GGA-PBEsol run on Ca3La6B2CSn3 (C2/m) finished: average DOS within approximately ±0.4 eV of the Fermi level = 0.492 states/eV per atom, ΔH_mix relative to CaLa2CSn (P4/mmm) and CaLa2BSn (P4/mmm) = 0.080 meV per atom